formula & space group & theory & remark & result \\
\hline
Al1 Cd3 Pt4 & #139 & optPBE-vdW & doubtful & B_0 146 GPa \\
ZrPtS3Se & Pm & HSE06 & - & calculated minimum direct band gap 1.626 eV; median photon energy of the optical transitions 4.299 eV \\